First-principles data

formula & space group & case & theory & remark & highest zone-center phonon [cm⁻¹] \\
\hline
NbInF6 & Fm-3m & - & AM05 & without LO-TO splitting & 667 \\
Al3PtZr2 & Cmmm & - & r2SCAN meta-GGA & without LO-TO splitting & 320 \\
Cu5YSb & P4/mmm & - & DFT (PBEsol) & without LO-TO splitting & 214 \\
D022 vanadium trialuminide & - & biaxial ε∥ = -0.5%, (110) plane & DFT-LDA & without LO-TO splitting & 406 \\
LiScSeTe & R3m & - & DFT (PBEsol) & without LO-TO splitting & 291 \\
Ti3C2N & P-3m1 & under uniaxial strain of +2.4% in the [1-100] direction, other dimensions fixed & SevenNet-l3i5 (machine-learned potential) & without LO-TO splitting & 653 \\
LaCo & R-3m & - & PET-OMat-S (machine-learned potential) & without LO-TO splitting & 230 \\
TaZr3C2N2 & R-3m & - & PET-OMat-S (machine-learned potential) & without LO-TO splitting & 640 \\
Al3Nb5 & Cmmm & - & PET-MAD-S 1.6 (machine-learned potential) & without LO-TO splitting & 331 \\
ordered CsCuS0.5Se0.5 & Amm2 & - & MACE-MPA-0+D3(BJ) (machine-learned potential) & without LO-TO splitting & 394 \\
TaZrBa2O6 & P4/mmm & - & DFT (PBEsol) & without LO-TO splitting & 714 \\
ordered Mg0.75Hg0.25S0.75Se0.25 & Cm & - & DFT (PBEsol) & without LO-TO splitting & 341 \\
CdHgS2 & I-42d & - & Stillinger-Weber (force field) & without LO-TO splitting & 367 \\
Li2GeMoN4 & I-4 & biaxial ε∥ = +2%, (001) plane & DFT (PBEsol) & without LO-TO splitting & 910 \\
Ni3ZnY2 & R-3m & - & r2SCAN meta-GGA & without LO-TO splitting & 248 \\
LiNiBa2 & R3m & - & HSE06 hybrid DFT & without LO-TO splitting & 304 \\